DFT results

## Cs6TlPb5Br18 in P-1, (012) surface
r²SCAN+rVV10 results
remark: perhaps lowered by a distortion
surface energy: 0.3 J/m²

## Cu<sub>16</sub>Cd<sub>8</sub>GeSi<sub>8</sub>Te<sub>7</sub>S<sub>24</sub> in Cm, #8, (111)-oriented surface
r²SCAN results
surface energy: 0.4 J/m²

## Al<sub>3</sub>VO<sub>6</sub> in R3, #146, (01-15)-oriented surface
r²SCAN results
remark: may be polar
surface energy: 2.0 J/m²

## ThMnB<sub>2</sub> in Pnma, #62, (100)-oriented surface
r²SCAN results
surface energy: 1.6 J/m²

## Ag<sub>2</sub>W<sub>5</sub>S<sub>12</sub> in P2, #3, (10-2)-oriented surface
r²SCAN+rVV10 results
surface energy: 0.8 J/m²

## Ba<sub>3</sub>SnS<sub>5</sub> in Pnma, #62, (011)-oriented surface
r²SCAN results
surface energy: 0.3 J/m²

## Li<sub>3</sub>Rh<sub>3</sub>Pd<sub>2</sub>In<sub>2</sub> in R-3m, #166, (10-17)-oriented surface
r²SCAN results
surface energy: 1.4 J/m²

## AuVO<sub>4</sub> in C2/c, #15, (11-1)-oriented surface
r²SCAN results
surface energy: 0.4 J/m²

## Ba<sub>4</sub>P<sub>2</sub>S in I-42d, #122, (100)-oriented surface
r²SCAN+rVV10 results
surface energy: 0.7 J/m²

## CaNi<sub>4</sub>B in P6/mmm, #191, (10-11)-oriented surface, without spin polarization
GGA-PBEsol results
surface energy: 2.0 J/m²

## ZnSiS3 in C2/m, (021) surface
r²SCAN results
surface energy: 0.2 J/m²

## CrTa<sub>2</sub>O<sub>8</sub> in Pnma, #62, (100)-oriented surface, without spin polarization
r²SCAN results
surface energy: 0.4 J/m²

## PtGe<sub>5</sub>As<sub>2</sub> in P-1, #2, (11-2)-oriented surface
r²SCAN+rVV10 results
surface energy: 1.1 J/m²

## CsNdSe2 in P63/mmc, (10-10) surface
r²SCAN+rVV10 results
surface energy: 0.5 J/m²

## Ba2AlNbO6 in Fm-3m, (210) surface
r²SCAN results
surface energy: 1.2 J/m²

## thiospinel CuNi<sub>2</sub>S<sub>4</sub>, (110)-oriented surface
r²SCAN results
surface energy: 0.7 J/m²

## NbAgZn in Cmme, #67, (001)-oriented surface
r²SCAN results
surface energy: 1.1 J/m²

## Ag<sub>7</sub>AuP<sub>8</sub>N<sub>16</sub> in P-4, #81, (101)-oriented surface
r²SCAN results
remark: may be polar
surface energy: 1.5 J/m²

## Rb2HfO3 in Cmcm, (110) surface
r²SCAN results
surface energy: 0.4 J/m²

## TlAgMg<sub>23</sub>Cd<sub>7</sub>O<sub>32</sub> in Cm, #8, (100)-oriented surface
r²SCAN results
remark: may be polar
surface energy: 1.2 J/m²

## Ti<sub>3</sub>N<sub>4</sub> in Pm-3m, #221, (100)-oriented surface
r²SCAN+rVV10 results
surface energy: 1.2 J/m²

## Sc4Si3 in I-43d, (411) surface
r²SCAN results
surface energy: 1.6 J/m²

## GdGa<sub>18</sub>B<sub>5</sub>N<sub>24</sub> in P1, #1, (11-2)-oriented surface
r²SCAN results
surface energy: 1.5 J/m²

## Gd<sub>3</sub>O<sub>4</sub> in P-3m1, #164, (01-16)-oriented surface
r²SCAN results
surface energy: 1.0 J/m²

## La<sub>2</sub>Y<sub>5</sub>Hf<sub>6</sub>N<sub>15</sub> in Cm, #8, (111)-oriented surface
r²SCAN results
surface energy: 1.8 J/m²

## Sc<sub>2</sub>Ti<sub>3</sub>B<sub>2</sub>C<sub>4</sub> in P6<sub>3</sub>/mmc, #194, (10-12)-oriented surface
r²SCAN results
surface energy: 2.7 J/m²

## Zr<sub>3</sub>WRe<sub>5</sub> in R-3, #148, (10-11)-oriented surface
r²SCAN results
surface energy: 3.1 J/m²

## MgZrS<sub>2</sub> in P6<sub>3</sub>/mmc, #194, (10-13)-oriented surface
r²SCAN results
surface energy: 1.2 J/m²

## Na3Ge5SbO14 in P321, (10-11) surface
r²SCAN results
remark: may be polar
surface energy: 1.2 J/m²

## Rh<sub>2</sub>SbTe in P-6m2, #187, (10-10)-oriented surface
r²SCAN+rVV10 results
surface energy: 1.0 J/m²

## LiC<sub>2</sub> in P6/mmm, #191, (10-10)-oriented surface
r²SCAN results
surface energy: 0.1 J/m²

## MgAl<sub>2</sub>Te<sub>4</sub> in I-42m, #121, (001)-oriented surface
r²SCAN+rVV10 results
remark: may be polar
surface energy: 0.8 J/m²